NbTi5 (010) (space group Cm, No. 8), 8.5 Å thick by DFT (PBE) => ⟨dNN⟩ 2.741 Å, z_max − z_min of the slab's atomic positions 7.303 Å, minimum nearest-neighbour distance 2.644 Å
TiCs2Cl3Br3 (11-20) (space group R3m, No. 160), 14.8 Å thick by DFT (PBEsol) => ⟨dNN⟩ 2.662 Å, z_max − z_min of the slab's atomic positions 14.57 Å, minimum nearest-neighbour distance 2.285 Å
δ-CdI2O6, two-dimensional crystal, 2L by PBE+D3(BJ) => ⟨dNN⟩ 1.899 Å, thickness d from the bottommost to the topmost atom 16.15 Å, mean layer spacing 8.664 Å
TiSSe (space group P3m1), sheet, 2 layers by PBE+D3(BJ) => ⟨dNN⟩ 2.454 Å, thickness d from the bottommost to the topmost atom 8.858 Å, mean layer spacing 5.958 Å
SnPtSe (001) (space group P213, No. 198), 6.4 Å thick by DFT (PBE) => ⟨dNN⟩ 2.537 Å, z_max − z_min of the slab's atomic positions 4.490 Å, minimum nearest-neighbour distance 2.501 Å
InTl (11-20) (space group R-3m, No. 166), 10.4 Å thick by DFT (PBE) => ⟨dNN⟩ 3.264 Å, z_max − z_min of the slab's atomic positions 8.641 Å, minimum nearest-neighbour distance 3.178 Å
In2Ga2P3Bi (010) (space group Cm, No. 8), 6.1 Å thick by DFT (PBEsol) => ⟨dNN⟩ 2.452 Å, z_max − z_min of the slab's atomic positions 5.183 Å, minimum nearest-neighbour distance 2.330 Å
Zn3Cu (0001) (space group P63/mmc, No. 194), 8.6 Å thick by DFT (PBE) => ⟨dNN⟩ 2.661 Å, z_max − z_min of the slab's atomic positions 6.840 Å, minimum nearest-neighbour distance 2.625 Å
In2CS (space group R3m), (11-20) surface, 5.7 Å film by DFT (PBEsol) => ⟨dNN⟩ 2.235 Å, z_max − z_min of the slab's atomic positions 4.130 Å, minimum nearest-neighbour distance 2.108 Å
FeCo, film with its surfaces parallel to the (110) planes, around 10 angstroms thick, outermost iron swapped out for gallium by DFT (PBE) => ⟨dNN⟩ 2.415 Å, thickness d from the bottommost to the topmost atom 8.310 Å, distance from a substituted site to the nearest host atom in the film 2.474 Å
orthorhombic PtSi (space group Pnma), (001) surface, 5.9 Å film by DFT (PBEsol) => ⟨dNN⟩ 2.405 Å, z_max − z_min of the slab's atomic positions 4.847 Å, minimum nearest-neighbour distance 2.381 Å
gamma-CuBr (space group F-43m), (110) surface, 11.8 Å film by DFT (PBEsol) (remark: doubtful: the cells may differ in a second way, such as a distortion that only some of them made, so their differences needn't come from the stated change) => ⟨dNN⟩ 2.380 Å, z_max − z_min of the slab's atomic positions 10.31 Å, minimum nearest-neighbour distance 2.355 Å
InGa3Sb4 (space group R3m), (11-20) surface, 6.7 Å film by DFT (PBE) => ⟨dNN⟩ 2.707 Å, z_max − z_min of the slab's atomic positions 5.284 Å, minimum nearest-neighbour distance 2.668 Å
orthorhombic germanium(II) sulfide, two-dimensional crystal, 1-layer by rev-vdW-DF2 => ⟨dNN⟩ 2.415 Å, thickness d from the bottommost to the topmost atom 2.577 Å, lattice parameter along the a axis 3.676 Å, lattice parameter b 4.320 Å
TaC, (001) film, about 11 Å thick, with Nb for the outermost Ta by DFT (PBEsol) => ⟨dNN⟩ 2.173 Å, thickness d from the bottommost to the topmost atom 8.953 Å, distance from a substituted site to the nearest host atom in the film 2.095 Å
rock salt titanium monocarbide (001) (space group Fm-3m, No. 225), 10.7 Å thick by DFT (r2SCAN) => ⟨dNN⟩ 2.128 Å, z_max − z_min of the slab's atomic positions 8.724 Å, minimum nearest-neighbour distance 2.082 Å